{"compound": "monoclinic Ca₃Zn₄Si₂", "space_group": "C2/m, no. 12", "method": "DFT-r2SCAN", "width of hyperbolic range [eV]": 0.02, "mean interband ε2 from 800 to 2500 nm": 18}
{"compound": "orthorhombic Sr₂Ni₃Ge₅", "space_group": "Ibam, no. 72", "method": "DFT-r2SCAN", "width of hyperbolic range [eV]": 0.00, "mean interband ε2 from 800 to 2500 nm": 38}
{"compound": "tetragonal Sr₂MgCu₃Ge₄", "space_group": "P4̄m2, no. 115", "method": "DFT-r2SCAN", "width of hyperbolic range [eV]": 0.00, "mean interband ε2 from 800 to 2500 nm": 29}
{"compound": "tetragonal Cu₇ZnSi₂", "space_group": "I4/mmm, no. 139", "method": "DFT-r2SCAN", "width of hyperbolic range [eV]": 0.00, "mean interband ε2 from 800 to 2500 nm": 39}
{"compound": "Ni5Ga2Al", "space_group": "I4/mmm", "method": "DFT-r2SCAN", "width of hyperbolic range [eV]": 0.00, "mean interband ε2 from 800 to 2500 nm": 40}
{"compound": "tetragonal Sr₂MgGa", "space_group": "P4/mmm, no. 123", "method": "DFT-r2SCAN", "width of hyperbolic range [eV]": 0.00, "mean interband ε2 from 800 to 2500 nm": 32}
{"compound": "tetragonal ScMg₈", "space_group": "I4/mmm, no. 139", "method": "DFT-r2SCAN", "width of hyperbolic range [eV]": 0.00, "mean interband ε2 from 800 to 2500 nm": 67}
{"compound": "theta-Ni2Si", "space_group": "P63/mmc", "method": "DFT-r2SCAN", "width of hyperbolic range [eV]": 0.08, "mean interband ε2 from 800 to 2500 nm": 19}
{"compound": "monoclinic Ta₂NbS₆", "space_group": "C2/m, no. 12", "method": "r²SCAN+rVV10", "width of hyperbolic range [eV]": 0.50, "mean interband ε2 from 800 to 2500 nm": 9.9}
{"compound": "orthorhombic Sc₆Ag₅Al", "space_group": "Cmmm, no. 65", "method": "DFT-r2SCAN", "width of hyperbolic range [eV]": 0.00, "mean interband ε2 from 800 to 2500 nm": 23}
{"compound": "rhombohedral YMg₃Cu₈", "space_group": "R3m, no. 160", "method": "DFT-r2SCAN", "width of hyperbolic range [eV]": 0.00, "mean interband ε2 from 800 to 2500 nm": 49}
{"compound": "orthorhombic CaPdZn₂Ga", "space_group": "Imm2, no. 44", "method": "DFT-r2SCAN", "width of hyperbolic range [eV]": 0.00, "mean interband ε2 from 800 to 2500 nm": 36}
{"compound": "tetragonal MgIn₂Sn", "space_group": "P4/mmm, no. 123", "method": "DFT-r2SCAN", "width of hyperbolic range [eV]": 0.00, "mean interband ε2 from 800 to 2500 nm": 63}
{"compound": "trigonal Nb₂Ru", "space_group": "P3̄m1, no. 164", "method": "DFT-r2SCAN", "width of hyperbolic range [eV]": 0.00, "mean interband ε2 from 800 to 2500 nm": 51}
{"compound": "hexagonal BaCaNi₄Si₂", "space_group": "P6̄m2, no. 187", "method": "DFT-r2SCAN", "width of hyperbolic range [eV]": 0.68, "mean interband ε2 from 800 to 2500 nm": 12}
{"compound": "tetragonal BaMgBiSb", "space_group": "I4/mmm, no. 139", "method": "r²SCAN+rVV10", "width of hyperbolic range [eV]": 1.33, "mean interband ε2 from 800 to 2500 nm": 3.2}
{"compound": "orthorhombic Nb₁₂RuSn₃", "space_group": "Pmmm, no. 47", "method": "DFT-r2SCAN", "width of hyperbolic range [eV]": 0.00, "mean interband ε2 from 800 to 2500 nm": 63}
{"compound": "orthorhombic Pd₂SnBi", "space_group": "Pbcm, no. 57", "method": "DFT-r2SCAN", "width of hyperbolic range [eV]": 0.00, "mean interband ε2 from 800 to 2500 nm": 56}
{"compound": "tetragonal LaSe₂", "space_group": "P4/nmm, no. 129", "method": "r²SCAN+rVV10", "width of hyperbolic range [eV]": 1.65, "mean interband ε2 from 800 to 2500 nm": 0.59}
{"compound": "orthorhombic SrIn₄", "space_group": "Cmcm, no. 63", "method": "DFT-r2SCAN", "width of hyperbolic range [eV]": 0.00, "mean interband ε2 from 800 to 2500 nm": 59}
{"compound": "orthorhombic RbAu₃Ga₂", "space_group": "Pnma, no. 62", "method": "DFT-r2SCAN", "width of hyperbolic range [eV]": 0.00, "mean interband ε2 from 800 to 2500 nm": 40}
{"compound": "tetragonal HfZr₂Rh", "space_group": "P4/mmm, no. 123", "method": "DFT-r2SCAN", "width of hyperbolic range [eV]": 0.00, "mean interband ε2 from 800 to 2500 nm": 46}
{"compound": "monoclinic Sr₂Pd₃Bi₂", "space_group": "C2/m, no. 12", "method": "r²SCAN+rVV10", "width of hyperbolic range [eV]": 0.00, "mean interband ε2 from 800 to 2500 nm": 25}
{"compound": "orthorhombic YIrZn", "space_group": "Cmcm, no. 63", "method": "DFT-r2SCAN", "width of hyperbolic range [eV]": 0.00, "mean interband ε2 from 800 to 2500 nm": 33}
{"compound": "tetragonal Sr₂Ag₄GaSn₃", "space_group": "P4̄m2, no. 115", "method": "DFT-r2SCAN", "width of hyperbolic range [eV]": 0.00, "mean interband ε2 from 800 to 2500 nm": 30}
{"compound": "monoclinic La₄Ag₂Au₅", "space_group": "P2/m, no. 10", "method": "DFT-r2SCAN", "width of hyperbolic range [eV]": 0.00, "mean interband ε2 from 800 to 2500 nm": 40}
{"compound": "hexagonal LaRhPdIn", "space_group": "P6̄m2, no. 187", "method": "DFT-r2SCAN", "width of hyperbolic range [eV]": 0.00, "mean interband ε2 from 800 to 2500 nm": 36}
{"compound": "monoclinic Y₃NiRh", "space_group": "P2₁/m, no. 11", "method": "DFT-r2SCAN", "width of hyperbolic range [eV]": 0.00, "mean interband ε2 from 800 to 2500 nm": 35}
{"compound": "tetragonal CoNi₄Zn", "space_group": "P4/mmm, no. 123", "method": "DFT-r2SCAN", "width of hyperbolic range [eV]": 0.00, "mean interband ε2 from 800 to 2500 nm": 58}
{"compound": "monoclinic YMg₃Pt₂", "space_group": "C2/m, no. 12", "method": "DFT-r2SCAN", "width of hyperbolic range [eV]": 0.00, "mean interband ε2 from 800 to 2500 nm": 45}
{"compound": "Ba2PdZn4Ga3", "space_group": "P-4m2", "method": "DFT-r2SCAN", "width of hyperbolic range [eV]": 0.00, "mean interband ε2 from 800 to 2500 nm": 35}
{"compound": "tetragonal CaLa₃Pd₁₂", "space_group": "P4/mmm, no. 123", "method": "DFT-r2SCAN", "width of hyperbolic range [eV]": 0.00, "mean interband ε2 from 800 to 2500 nm": 4.0}